Co3Ni3S8 (R-3m) | r²SCAN | mean Bader basin volume (Ni) 9.3 Å³ | mean Bader basin volume (Co) 11.2 Å³ | mean Bader basin volume (S) 18.9 Å³
Ca2AgAu7 (P-4m2) | r²SCAN | mean Bader basin volume (Ca) 13.9 Å³ | mean Bader basin volume (Ag) 18.0 Å³ | mean Bader basin volume (Au) 23.7 Å³
MnFeGe (P-62m) | r²SCAN | mean Bader basin volume (Mn) 11.3 Å³ | mean Bader basin volume (Fe) 12.3 Å³ | mean Bader basin volume (Ge) 15.7 Å³
GaS2Sc4 (Cmcm) | r²SCAN | mean Bader basin volume (Sc) 13.2 Å³ | mean Bader basin volume (Ga) 34.4 Å³ | mean Bader basin volume (S) 24.9 Å³
MgO20P4V4 (P-1) | r2SCAN+U | mean Bader basin volume (Mg) 4.7 Å³ | mean Bader basin volume (V) 6.6 Å³ | mean Bader basin volume (P) 2.7 Å³ | mean Bader basin volume (O) 14.3 Å³
Au3In4MgSr2 (P-4m2) | r²SCAN | mean Bader basin volume (Sr) 20.5 Å³ | mean Bader basin volume (Mg) 8.3 Å³ | mean Bader basin volume (Au) 31.5 Å³ | mean Bader basin volume (In) 27.0 Å³
Mg16RhAl12 (R3m) | r²SCAN | mean Bader basin volume (Mg) 7.9 Å³ | mean Bader basin volume (Rh) 32.4 Å³ | mean Bader basin volume (Al) 33.1 Å³
Zr6ZnIn (P4/mmm) | r²SCAN | mean Bader basin volume (Zr) 19.9 Å³ | mean Bader basin volume (Zn) 23.1 Å³ | mean Bader basin volume (In) 28.3 Å³
PPtSe2Y4 (P2/m) | r²SCAN | mean Bader basin volume (Y) 15.5 Å³ | mean Bader basin volume (Pt) 34.2 Å³ | mean Bader basin volume (P) 31.1 Å³ | mean Bader basin volume (Se) 32.5 Å³
AlI2Pd5 (I4/mmm) | r2SCAN+rVV10 | mean Bader basin volume (Pd) 17.5 Å³ | mean Bader basin volume (Al) 6.7 Å³ | mean Bader basin volume (I) 34.0 Å³
CuI6Rb2V (C2) | r2SCAN+U+rVV10 | mean Bader basin volume (Rb) 30.4 Å³ | mean Bader basin volume (Cu) 16.4 Å³ | mean Bader basin volume (V) 12.0 Å³ | mean Bader basin volume (I) 45.6 Å³
UIrAl (P-62m) | r²SCAN | mean Bader basin volume (U) 19.8 Å³ | mean Bader basin volume (Ir) 28.8 Å³ | mean Bader basin volume (Al) 8.3 Å³
CuGaY (C2/m) | r²SCAN | mean Bader basin volume (Y) 15.9 Å³ | mean Bader basin volume (Cu) 19.2 Å³ | mean Bader basin volume (Ga) 21.4 Å³
Ra2NiBr6 (P21/c) | r2SCAN+U+rVV10 | mean Bader basin volume (Ra) 31.3 Å³ | mean Bader basin volume (Ni) 11.0 Å³ | mean Bader basin volume (Br) 33.7 Å³
F8NiSb2 (C2/c) | r2SCAN+U | mean Bader basin volume (Ni) 8.8 Å³ | mean Bader basin volume (Sb) 19.9 Å³ | mean Bader basin volume (F) 15.5 Å³
LiTaSiO5 (C2/c) | r²SCAN | mean Bader basin volume (Li) 3.4 Å³ | mean Bader basin volume (Ta) 8.8 Å³ | mean Bader basin volume (Si) 2.8 Å³ | mean Bader basin volume (O) 16.1 Å³
B12H20N2 (Fm-3) | r2SCAN+rVV10 | mean Bader basin volume (N) 16.0 Å³ | mean Bader basin volume (H) 7.8 Å³ | mean Bader basin volume (B) 6.6 Å³
AlAuTa (P4/nmm) | r²SCAN | mean Bader basin volume (Ta) 18.0 Å³ | mean Bader basin volume (Au) 23.9 Å³ | mean Bader basin volume (Al) 9.3 Å³
MgRh3Zn4 (P4/mmm) | r²SCAN | mean Bader basin volume (Mg) 5.4 Å³ | mean Bader basin volume (Rh) 18.1 Å³ | mean Bader basin volume (Zn) 12.8 Å³
Br4Na2Sr (Imma) | r2SCAN+rVV10 | mean Bader basin volume (Na) 10.2 Å³ | mean Bader basin volume (Sr) 19.4 Å³ | mean Bader basin volume (Br) 46.6 Å³
InTa2Te4 (Imm2) | r2SCAN+rVV10 | mean Bader basin volume (In) 30.6 Å³ | mean Bader basin volume (Ta) 16.4 Å³ | mean Bader basin volume (Te) 34.6 Å³
Ba4Bi3O11 (Amm2) | r²SCAN | mean Bader basin volume (Ba) 25.4 Å³ | mean Bader basin volume (Bi) 14.0 Å³ | mean Bader basin volume (O) 16.4 Å³
Ta5MnRu4 (P4/mmm) | r²SCAN | mean Bader basin volume (Ta) 13.7 Å³ | mean Bader basin volume (Mn) 13.5 Å³ | mean Bader basin volume (Ru) 18.0 Å³
CaLaO6Ti2 (Pc) | r2SCAN+U | mean Bader basin volume (Ca) 11.7 Å³ | mean Bader basin volume (La) 17.3 Å³ | mean Bader basin volume (Ti) 7.2 Å³ | mean Bader basin volume (O) 12.6 Å³
KSrPO4 (Pnma) | r²SCAN | mean Bader basin volume (K) 17.2 Å³ | mean Bader basin volume (Sr) 16.5 Å³ | mean Bader basin volume (P) 2.8 Å³ | mean Bader basin volume (O) 15.4 Å³
Co2Hf2Pd (P4/mbm) | r²SCAN | mean Bader basin volume (Hf) 13.4 Å³ | mean Bader basin volume (Co) 15.4 Å³ | mean Bader basin volume (Pd) 20.4 Å³
Rb3Ag2F9 (P-3m1) | r²SCAN | mean Bader basin volume (Rb) 24.9 Å³ | mean Bader basin volume (Ag) 12.2 Å³ | mean Bader basin volume (F) 15.5 Å³
F5MoN2 (Immm) | r2SCAN+U+rVV10 | mean Bader basin volume (Mo) 9.1 Å³ | mean Bader basin volume (N) 16.9 Å³ | mean Bader basin volume (F) 15.5 Å³
NiO6Sr2Zr (Fm-3m) | r2SCAN+U | mean Bader basin volume (Sr) 15.6 Å³ | mean Bader basin volume (Ni) 6.5 Å³ | mean Bader basin volume (Zr) 9.6 Å³ | mean Bader basin volume (O) 12.2 Å³
C17H13NO3 (P-1) | r2SCAN+rVV10 | mean Bader basin volume (C) 9.9 Å³ | mean Bader basin volume (H) 6.4 Å³ | mean Bader basin volume (O) 16.4 Å³ | mean Bader basin volume (N) 10.8 Å³
Eu2Ga4NiPd (Amm2) | r²SCAN | mean Bader basin volume (Eu) 20.5 Å³ | mean Bader basin volume (Ni) 16.2 Å³ | mean Bader basin volume (Pd) 21.4 Å³ | mean Bader basin volume (Ga) 19.8 Å³
Ba2Cu3NaO6 (Fmmm) | r²SCAN | mean Bader basin volume (Na) 7.6 Å³ | mean Bader basin volume (Ba) 23.7 Å³ | mean Bader basin volume (Cu) 11.4 Å³ | mean Bader basin volume (O) 13.9 Å³